Simulation summary

| crystal | case | method | remark | ¹⁸³W anisotropic HFCC (A∥ − A<sub>iso</sub>)/2 [MHz] |
|---|---|---|---|---|
| baddeleyite-type HfO<sub>2</sub> | Si<sub>Hf</sub>–W<sub>Hf</sub> pair, charge -2, spin 1, about C1 symmetry, nucleus: W with 6 O at 2.02 to 2.24 Å, part of the defect and with the most spin | HSE06 | transition-metal guests' couplings missed their lab check; may be spin-contaminated; the orbital term is left out, and may be large; the isotropic part lacks core polarization; in a test radical the isotropic part was over 25% off the all-electron value | 2.66 |